r2SCAN+rVV10 run on amorphous SiO2 with 4.1 OH per nm², band of the bend of OH bonded to Si (mixed with the Si-O stretch of OH bonded to Si; the 2nd highest in wavenumber of 3 such; one mode per cell) at the reacting site after the step O-H* + SiMe2(NMe2)2 → O-SiMe(NMe2)2* + CH4, 1.5 nm² cell (remark: such values missed their lab check in r2SCAN+rVV10; one small patch, and a learned potential made the glass; the product may have lower forms) finished: harmonic vibrational wavenumber ν̃ = 1071 1/cm, harmonic wavenumber after deuteration (H → D) = 797 1/cm